First-principles data

At the LDA level, Mg2AlNbO6 [R3] shows a shear modulus of 93 GPa and a Young's modulus of 239 GPa.